Formula, System, Method, Remark, Result
α-cristobalite SiO2(101) with 4.9 single silanols per nm², "band of the C-O stretch of CO bonded to Mo (the lower in wavenumber of 2 such; 4 modes per cell) at the reacting site after the step Mo(CO)6 → Mo(CO)5* + CO, 1.6 nm² cell", r2SCAN+rVV10, such values missed their lab check in r2SCAN+rVV10; the product may have lower forms, "position of the band's lowest-lying mode in the harmonic approximation 1972 1/cm; harmonic wavenumber of the highest mode in the band 2053 1/cm; harmonic frequency ω seen with the IR field perpendicular to the surface plane 2006 1/cm; infrared absorption wavenumber (harmonic approx., in-plane field) 1994 1/cm"
uncovered (0001) face of ruthenium, "band of the skeletal bend at Mo bonded to five F and three Ru (mixed with the skeletal bend at Ru bonded to F and 9 Ru; Ru-F stretch of F bonded to Mo and Ru; 5 modes per cell) at the reacting site after the step MoF6 → MoF5* + F*, 1.0 nm² cell", r2SCAN+rVV10, such values missed their lab check in r2SCAN+rVV10; the product may have lower forms, position of the band's lowest-lying mode in the harmonic approximation 317 1/cm; harmonic wavenumber of the highest mode in the band 392 1/cm
bare (0001)-oriented β-Si3N4 surface, "band of the antisymmetric deformation of CH3 bonded to C (mixed with the antisymmetric deformation of CH3 bonded to N; scissor of CH2 bonded to C and N; 10 modes per cell) at the reacting site after the step Hf(NEtMe)4 → Hf(NEtMe)3* + NEtMe*, 1.5 nm² cell", r2SCAN+rVV10, such values missed their lab check in r2SCAN+rVV10; the product may have lower forms, "position of the band's lowest-lying mode in the harmonic approximation 1441 1/cm; harmonic wavenumber of the highest mode in the band 1496 1/cm; harmonic frequency ω seen with the IR field perpendicular to the surface plane 1476 1/cm; infrared absorption wavenumber (harmonic approx., in-plane field) 1460 1/cm"
otherwise H-covered Ge(110), "band of the rock of SiH3 bonded to Ge (2 modes per cell) at the reacting site before the step SiH3* → SiH* + H2(g) (at two bonded surface atoms (Ge-SiH3 and Ge-H)), 1.4 nm² cell", r2SCAN+rVV10, -, position of the band's lowest-lying mode in the harmonic approximation 495 1/cm; harmonic wavenumber of the highest mode in the band 512 1/cm
(2×1)-reconstructed Si(100) surface with each dimer atom capped by a single H, "band of the rock of CH3 bonded to Si (the highest in wavenumber of 3 such; 3 modes per cell) at the reacting site after the step Si-H* + SiMe3Cl → Si-SiMe3* + HCl, 1.2 nm² cell", r2SCAN+rVV10, the product may have lower forms, position of the band's lowest-lying mode in the harmonic approximation 845 1/cm; harmonic wavenumber of the highest mode in the band 850 1/cm
"hydroxylated monoclinic HfO2(-111), with 2.3 terminal OH and 2.3 bridging OH per nm²", "band of the skeletal bend at C bonded to C and three F (mixed with the skeletal bend at C bonded to C and two O; the 3rd highest in wavenumber of 4 such; 3 modes per cell) at the reacting site after the step OH* + CF3COOH → O2CCF3* + H2O, 1.3 nm² cell", r2SCAN+rVV10, such values missed their lab check in r2SCAN+rVV10; the product may have lower forms, position of the band's lowest-lying mode in the harmonic approximation 476 1/cm; harmonic wavenumber of the highest mode in the band 516 1/cm; harmonic frequency ω seen with the IR field perpendicular to the surface plane 485 1/cm
(0001)-oriented α-Al2O3 with a hydroxylated surface (15.3 bridging OH sites/nm²), "band of the bend of OH bonded to two Al (the 2nd highest in wavenumber of 3 such; 2 modes per cell) at the reacting site after the step O-H* + MoF6 → O-MoF5* + HF, 1.4 nm² cell", r2SCAN+rVV10, such values missed their lab check in r2SCAN+rVV10; the product may have lower forms, position of the band's lowest-lying mode in the harmonic approximation 853 1/cm; harmonic wavenumber of the highest mode in the band 867 1/cm
"hydroxylated hexagonal La2O3(0001), with 10.0 OH per nm²", "band of the O-H stretch of OH bonded to three La (8 modes per cell), 1.2 nm² cell", r2SCAN+rVV10, such values missed their lab check in r2SCAN+rVV10; one of several forms of this termination, "position of the band's lowest-lying mode in the harmonic approximation 3764 1/cm; harmonic wavenumber of the highest mode in the band 3817 1/cm; harmonic frequency ω seen with the IR field perpendicular to the surface plane 3799 1/cm; infrared absorption wavenumber (harmonic approx., in-plane field) 3779 1/cm"
saturated AlN(10-10) with one Al–OH bond per topmost Al and one N–H bond per topmost N, "band of the O-H stretch of weakly hydrogen-bonded OH bonded to Al (6 modes per cell), 0.9 nm² cell", r2SCAN+rVV10, -, position of the band's lowest-lying mode in the harmonic approximation 3749 1/cm; harmonic wavenumber of the highest mode in the band 3761 1/cm